DFT results

Q: What does DFT-HSE06 give for orthorhombic CsCuO in Cmcm?
A: The calculated minimum direct energy gap is 2.22 eV.

Task: estimate the DFT-HSE06 result for Na3ScF6 in P21/c.
Answer: calculated minimum direct energy gap 9.42 eV